Computed values

r²SCAN run on HfSi (hafnium monosilicide), film, in (001) orientation,, ca. 8 Å thick, outermost hafnium exchanged for platinum finished: calculated band gap = 0.0 eV